| Crystal | System | Functional | Remark | log10 k<sub>b</sub> (s⁻¹ per site, unit coverages) at 300 °C |
|---|---|---|---|---|
| CH<sub>3</sub>CH<sub>2</sub>I* dissociation to CH<sub>2</sub>CH<sub>2</sub>I* + H* on C<sub>2</sub>H<sub>5</sub>/Ru(0001) with 4.9 C<sub>2</sub>H<sub>5</sub> species/nm² | lateral cell area: 1.02 nm² | harmonic transition-state theory on RPBE//rev-vdW-DF2 | an adsorbed state may be short-lived; the layer has a lower arrangement that the search missed; the barrier may be too high, as the path starts above the reactants' lowest state; the search may have missed a lower arrangement of the layer | 9.1 |
| Rh(chd)* → Rh(cyclo[CH<sub>2</sub>CHCHCHCHCH])* + H* on Rh(211) | chd: 1,3-cyclohexadiene | harmonic transition-state theory on rev-vdW-DF2 | this method missed its lab check on barriers; an adsorbate's ring lies on the surface, and has nearly left its metal | 6.5 |
| loss of an H atom from surface-bound Mo((CH<sub>3</sub>)<sub>3</sub>CN)2(N(CH<sub>3</sub>)<sub>2</sub>)2, leaving Mo((CH<sub>3</sub>)<sub>3</sub>CN)2(CH<sub>3</sub>NCH<sub>2</sub>)(N(CH<sub>3</sub>)<sub>2</sub>)* and H* on Mo(110) with a 14.3 Si/nm² precoverage | lateral cell area: 1.75 nm² | harmonic transition-state theory on RPBE//rev-vdW-DF2 | the surface itself rearranges; an adsorbed state may be short-lived | 2.0 |
| SiH<sub>3</sub>Cl* → SiH<sub>3</sub>* + Cl* on Br-precovered, Si-terminated tetragonal MoSi<sub>2</sub>(112) (6.5 Br/nm²) | lateral cell area: 1.24 nm² | harmonic transition-state theory on optB88-vdW//rev-vdW-DF2 | the same calculation in rev-vdW-DF2 missed its lab check on clean surfaces' barriers; the surface itself rearranges; the layer rearranges into a higher form than its reference, and a lower one may exist; the layer has a lower arrangement that the search missed; the barrier may be too high, as the path starts above the reactants' lowest state | -4.7 |